First-principles data

| Formula | System | Method | Remark | Initial-state Bader charge of Si (no core hole) [e] | QTAIM charge of Si in the presence of the core hole, including the hole's charge [e] |
|---|---|---|---|---|---|
| dried a-SiO2 slab with a free OH coverage of 1.4 nm⁻² and strained Si exposed at the surface | surface Si atom (bonded to 4 O, and to O of the adsorbate; 1.5 Å below the adsorbate-free surface's top heavy atom) beside intact adsorbed MeOH, coverage 0.69 per nm² | r2SCAN on r2SCAN+rVV10 geometries | one small patch, and a learned potential made the glass; the surface is metastable, as it has a lower form | 3.23 | 3.35 |
| 4H-SiC(0001), with one H on each top Si atom | surface Si atom (bonded to H and 2 C, and to O of the adsorbate; 0.3 Å above the adsorbate-free surface's top heavy atom) beside adsorbed atomic O, coverage 1.02 per nm² | r2SCAN on r2SCAN+rVV10 geometries | at best metastable, as a reacted form is lower; a bond of the surface opens | 2.86 | 2.24 |